Computed values

At the r²SCAN level, Sc4CO3 (space group C2/m) shows an E_surf for the lowest-energy termination of the most easily formed face of 1.30 J/m^2 and a work function of the most stable termination of the lowest-energy surface of 2.27 eV.

At the r²SCAN level, La2ThV2N6 (space group I4/mmm) shows an E_surf for the lowest-energy termination of the most easily formed face of 0.94 J/m^2.

At the r²SCAN level, CsSc4Fe2Te2 (space group P4/mmm) shows an E_surf for the lowest-energy termination of the most easily formed face of 0.24 J/m^2.

According to r²SCAN, CsCu4P2 (space group R-3m) has an E_surf for the lowest-energy termination of the most easily formed face of 0.41 J/m^2.

According to r²SCAN, LaSc12Zr3N16 (space group I4/mmm) has an E_surf for the lowest-energy termination of the most easily formed face of 0.80 J/m^2 and a work function of the most stable termination of the lowest-energy surface of 1.33 eV.

At the r2SCAN+rVV10 level, Ca3Mg2RuO3 (space group P4/nmm) shows an E_surf for the lowest-energy termination of the most easily formed face of 0.95 J/m^2.

At the r²SCAN level, Sr2NiPdB2N2 (space group Pccm) shows an E_surf for the lowest-energy termination of the most easily formed face of 0.59 J/m^2 and a work function of the most stable termination of the lowest-energy surface of 1.32 eV.

At the r²SCAN level, ordered Ba0.2Sr0.8Sc2Zr2Sb2S (space group I4/m) shows an E_surf for the lowest-energy termination of the most easily formed face of 0.46 J/m^2 and a work function of the most stable termination of the lowest-energy surface of 1.24 eV.